Ba2Sr4Y3W6N18 (I4/mmm) was studied in r2SCAN, where its magnetic moment per atom equals 0.0 μB/atom.
ordered In0.25Ga0.75Te (P21/c) was studied in r2SCAN+rVV10, where its magnetic moment per atom equals 0.0 μB/atom.